DFT results

| Formula | Symmetry | Method | Calculated VBM–CBM gap [eV] |
|---|---|---|---|
| Rb$_2$NaVO$_4$ | Cmc2$_1$ | HSE | 5.36 |
| PdBrCl | C2/m | r²SCAN+rVV10 | 0.70 |
| Li$_2$MnO$_2$ | Immm | HSE | 2.43 |
| LiBaPb$_2$MgF$_9$ | Cm | HSE | 6.21 |
| Cs2LiAlF6 | P-3m1 | HSE | 9.12 |
| GdYb$_4$O$_5$ | I4/mmm | r²SCAN | 0.00 |
| Na4SiS4 | P-421c | GGA-PBE | 2.77 |
| PtC$_2$O$_2$I$_2$ | Cmce | r²SCAN+D4 | 1.51 |
| Li$_2$BaP$_2$O$_7$ | Cmm2 | r²SCAN | 5.46 |
| ThGe$_2$O$_6$ | P$\bar{3}$1m | HSE | 6.21 |
| Hf$_2$ZrGeO$_8$ | I$\bar{4}$2m | HSE | 6.01 |
| KIn$_4$Cl$_5$ | P$\bar{1}$ | r²SCAN+rVV10 | 1.57 |
| Cs$_2$CaMgBi$_2$ | Pccm | HSE | 1.42 |
| Co$_2$Cr$_3$O$_8$ | R$\bar{3}$m | r²SCAN | 0.00 |
| CoMn$_2$F$_6$ | P2/m | r²SCAN+U | 3.15 |
| CrMoO4 | Cmmm | HSE | 1.67 |